DFT results

Compound & Case & Theory & Remark & Formation energy of the added O, relative to O$_{2}$ at 0 K, uncorrected [eV] \\
\hline
a shorted capacitor of polar (Pca21) Hf0.5Zr0.5O2 (001) between Mo(110) electrodes & 8 cation planes thick, ordered alloy, bcc Mo strained to fit the film, abrupt single-domain model, polarization counted from cubic fluorite, polarized from bottom to top, with one added O atom in the top electrode, one per 79 Å², neutral cell & PBEsol with a finer k-mesh on r²SCAN+rVV10 geometries & not checked against measurements & -2.09 \\
zero-bias MIM junction of FE Hf$_{0.5}$Zr$_{0.5}$O$_{2}$(001) (Pca2_1) with W(110) on both sides & 8 cation planes, ordered alloy, coherently strained bcc W, abrupt single-domain, P (vs cubic fluorite) from bottom to top, O_i between cation planes 2 and 3 from the bottom, 1 per 79 Å², neutral cell & LDA on r²SCAN+rVV10 geometries & not checked against measurements; the added atom left the layer that it was put in & -1.35 \\